{"compound": "Y3PtNi8 intermetallic", "space_group": "No. 8", "system": "neutral Y vacancy (next to 12 Ni, 1 Pt and 3 Y), periodic cell with 36 atoms", "method": "HSE06 hybrid DFT", "density of electronic states g(E) within roughly 0.4 eV on either side of the Fermi level [states/eV per atom]": 0.662}
{"compound": "MgGeF4", "space_group": "P1", "system": "sheet, 2 layers", "method": "HSEsol", "average electron effective mass [m0]": 1.45}
{"compound": "MnPt7Si2", "space_group": "I4/mmm", "system": "(100) surface, 5.9 Å film", "method": "r2SCAN+rVV10", "remark": "not the ground state", "net magnetic moment μ [μB per atom]": 0.48}
{"compound": "Mg4Rh2PtAu", "space_group": "R-3m", "system": "neutral Rh vacancy, 32-atom cell", "method": "HSE06 hybrid DFT", "density of electronic states g(E) within roughly 0.4 eV on either side of the Fermi level [states/eV per atom]": 0.235}
{"compound": "La5Ga2 intermetallic", "space_group": "No. 72", "method": "r2SCAN meta-GGA", "a-axis length [angstrom]": 8.147, "b-axis lattice constant [angstrom]": 15.28, "lattice constant c [angstrom]": 6.835, "theoretical density [g/cm^3]": 6.512, "average distance from each atom to its closest neighbor [angstrom]": 3.205, "closest atom–atom distance [angstrom]": 3.138}
{"compound": "NbW8 intermetallic", "space_group": "No. 139", "system": "(100) face, 19.0 Å thick film", "method": "BEEF-vdW", "vacuum work function [eV]": 4.58}
{"compound": "TiIr2Ga intermetallic", "space_group": "No. 139", "method": "SOGGA", "calculated band-gap energy [eV]": 0.00}
{"compound": "tin germanide Sn3Ge4", "space_group": "No. 2", "system": "Tl on the Sn site (site 3 of 3), site fraction 1/12", "method": "DFT-LDA", "density of electronic states g(E) within roughly 0.4 eV on either side of the Fermi level [states/eV per atom]": 0.139}